Computed values

Within HSE06 on r2SCAN geometries, an In atom (bonded to 6 O; 2.99 Å from the defect) at interstitial H (charge -1; as H on metal; nearest metals Ga at 1.8 Å, In at 2.0 Å, In at 2.7 Å, In at 3.0 Å and Ga at 3.0 Å) in amorphous InGaZnO_x (In/Ga/Zn molar ratio 2/2/1) (remark: such values missed their lab check, which had only other elements; a learned potential made the glass; usually not the lowest form at this charge) is found to have a quadrupole coupling constant C_Q of ¹¹⁵In of -298 MHz.

Within r2SCAN with semicore states, an In atom (bonded to 5 O at 2.07 to 2.34 Å) in amorphous In2O3 (defect-free, quenched sample 1) (remark: such values missed their lab check, which had only other elements; a learned potential made the glass) is found to have a quadrupole coupling constant C_Q of ¹¹⁵In of -167 MHz.